{"formula": "a-SiO2 with 4.1 OH/nm²", "case": "reaction O-H* + O-Co(iPr-amd)* → (O)2Co* + HiPr-amd (later ligand exchange; following O-H* + Co(iPr-amd)2 → O-Co(iPr-amd)* + HiPr-amd; the grafted Co is bonded to one O of the surface; iPr-amd = N,N'-diisopropylacetamidinato), 1.45 nm² surface cell", "xc": "transition-state theory on ωB97M-V//r2SCAN+rVV10", "remark": "r2SCAN+rVV10 missed its lab check on barriers; a spin crossing wasn't calculated; may be largely strain; one patch of a glass that a learned potential made; the products lie above the transition state; the reference surface isn't in its lowest form", "log10 k (s⁻¹) for barrier crossing from the initial state of the path, 100 °C": 12.0, "log10 k (s⁻¹) for barrier crossing from the initial state of the path, 200 °C": 12.1, "log10 k (s⁻¹) for barrier crossing from the initial state of the path, 300 °C": 12.1, "log10 k (s⁻¹) for barrier crossing from the initial state of the path, 400 °C": 12.2}